Measurements on GeI2 (P-3m1) find a = 4.249 Å (CdI2 type).
Task: estimate the PBE+D3 result for CdI2-type GeI2 [P-3m1].
Answer: lattice parameter a 4.215 Å and lattice constant c 6.846 Å